We ran r2SCAN on HSE06 geometries on Cr substituting for Si (Cr_Si) in zinc-blende Si0.5Ge0.5 (an ordered alloy, charge 0, spin 1, about Td symmetry) (remark: may be spin-contaminated) and found that its total net spin on chromium atoms is 3.27 electrons, its total net spin on germanium atoms is -0.94 electrons and its total net spin on silicon atoms is -0.32 electrons.